Simulation summary

| Formula | Space group | Theory | ΔE$_{g}$ (HSE06) at 1% in-plane tensile strain [meV] |
|---|---|---|---|
| trigonal Pt1 Te2 Th1 | P3m1, #156 | HSE06, on rev-vdW-DF2's cells | 184.7 |